First-principles data

gas-phase dissociative ionization e⁻ + BCl2(SMe) → BCl(SMe) + Cl⁺ + 2 e⁻
functional: r²SCAN-D4//ωB97X-D3(BJ)
remark: not checked against measurements
0 K thermochemical limit for the reaction: 17.93 eV

gas-phase ion-pair formation e⁻ + Ru(EtCp)Me(CO)2 → Ru(EtCp)Me(CO)⁻ + CO⁺ + e⁻
functional: r²SCAN-D4//ωB97X-D3(BJ)
remark: not checked against measurements
0 K thermochemical limit for the reaction: 14.80 eV

Ru(CO) + I⁻ channel of DEA to gaseous RuI(CO)
functional: PBE0-D3(BJ)//ωB97X-D3(BJ)
remark: not checked against measurements; a ground state's spin is unsure
0 K thermochemical limit for the reaction: -0.45 eV

electron-impact dissociative attachment of RuCl₃Br gas forming RuCl₃ and Br⁻
functional: ωB97M-V//ωB97X-D3(BJ)
remark: not checked against measurements; a ground state's spin is unsure
0 K thermochemical limit for the reaction: -1.41 eV

gas-phase dissociative electron attachment e⁻ + SiMe(OSiH3) → SiMe + SiH3O⁻
functional: CCSD(T)//ωB97X-D3(BJ)
remark: not checked against measurements
0 K thermochemical limit for the reaction: 2.19 eV

CF<sub>3</sub>⁺ + CO + 2e⁻ channel in electron ionization of gas-phase CF<sub>3</sub>CO, parent molecule: trifluoroacetyl radical
functional: B2GP-PLYP-D3(BJ)//ωB97X-D3(BJ)
remark: not checked against measurements
0 K thermochemical limit for the reaction: 9.31 eV

the gas-phase dissociative ionization e⁻ + PtBr3 → PtBr2⁺ + Br + 2 e⁻
functional: B2GP-PLYP-D3(BJ)//ωB97X-D3(BJ)
remark: not checked against measurements; a ground state's spin is unsure
0 K thermochemical limit for the reaction: 11.60 eV

the gas-phase dissociative ionization e⁻ + AlHF2 → AlHF + F⁺ + 2 e⁻
functional: PBE0-D3(BJ)//ωB97X-D3(BJ)
remark: not checked against measurements
0 K thermochemical limit for the reaction: 23.93 eV

the gas-phase dissociative electron attachment e⁻ + TiCp(OH)3 → TiCp(OH)2⁻ + OH
functional: B2GP-PLYP-D3(BJ)//ωB97X-D3(BJ)
remark: not checked against measurements; a ground state's spin is unsure
0 K thermochemical limit for the reaction: 4.20 eV

ionizing electron–GaCl<sub>3</sub>(CO) collision producing GaCl<sub>3</sub> + CO⁺ + 2e in the gas phase
functional: ωB97M-V//ωB97X-D3(BJ)
remark: not checked against measurements
0 K thermochemical limit for the reaction: 14.50 eV

gas-phase dissociative ionization e⁻ + Hf(NH2)2(NMe2) → Hf(NH2)(NMe2) + NH2⁺ + 2 e⁻
functional: r²SCAN-D4//ωB97X-D3(BJ)
remark: not checked against measurements
0 K thermochemical limit for the reaction: 15.69 eV

gas-phase dissociative ionization e⁻ + IrMeF2 → IrF2 + CH3⁺ + 2 e⁻
functional: PBE0-D3(BJ)//ωB97X-D3(BJ)
remark: not checked against measurements
0 K thermochemical limit for the reaction: 12.50 eV